r2SCAN+rVV10 predicts that the reaction Ru(EtCp)2 → C14H17Ru* + H* (by C-H scission; Ru(EtCp)2 = bis(ethylcyclopentadienyl)ruthenium) at a full inhibitor layer of acetylacetone (enol) (bound by Hacac → C5H7O2* + ½ H2; 2.7 per nm²) on pristine W(110) (1.48 nm² supercell) (remark: an unconfirmed saddle) has a Bader charge of the reacting W atom at the transition state of 0.33 e, a Bader charge of the reacting C atom at the transition state of -0.26 e and a Bader charge of the reacting H atom at the transition state of -0.20 e.